Calculated properties

According to r2SCAN+rVV10 with HSE06 band edges, P63/mmc Na3P(10-10) on P-3m1 MgAl2C2(0001) has a barrier height for holes going from Na3P to MgAl2C2 of -0.13 eV and a barrier height for electrons going from MgAl2C2 to Na3P of -1.49 eV.
At the r2SCAN+rVV10 with HSE06 band edges level, an I-42d AgInTe2(110)/F-43m AgI(110) stack (remark: not checked against measurements) shows a barrier height for holes going from AgInTe2 to AgI of 0.59 eV and a barrier height for electrons going from AgI to AgInTe2 of -0.89 eV.
According to r2SCAN+rVV10, a P-4m2 AlInAs2(100) [zincblende (110)]/I-42d CdSnAs2(110) stack (remark: not checked against measurements) has a barrier height for holes going from AlInAs2 to CdSnAs2 of -0.22 eV and a barrier height for electrons going from CdSnAs2 to AlInAs2 of 0.91 eV.
According to r2SCAN+rVV10 with HSE06 band edges, a F-43m BeTe(110)/P6_3mc InN(11-20) stack has a barrier height for holes going from BeTe to InN of 0.43 eV and a barrier height for electrons going from InN to BeTe of 2.13 eV.
At the r2SCAN+rVV10 with HSE06 band edges level, an I4_1/a SrMoO4(001)/P4/nmm Ba2OTe(001) stack shows a barrier height for holes going from SrMoO4 to Ba2OTe of -3.64 eV and a barrier height for electrons going from Ba2OTe to SrMoO4 of -0.87 eV.
According to r2SCAN+rVV10 with HSE06 band edges, a P-42_1m BaSe3(001)/Ia-3 Lu2O3(100) stack has a barrier height for holes going from BaSe3 to Lu2O3 of 2.02 eV and a barrier height for electrons going from Lu2O3 to BaSe3 of -1.84 eV.
At the r2SCAN+rVV10 with HSE06 band edges level, a P4_2/mnm FeF2(101)/P4_2/mnm TiO2(100) stack shows a barrier height for holes going from FeF2 to TiO2 of 1.28 eV and a barrier height for electrons going from TiO2 to FeF2 of 1.62 eV.
At the DFT-HSE06 level, a F-43m BeTe(110)/F-43m GaP(110) stack shows a barrier height for holes going from BeTe to GaP of 0.45 eV.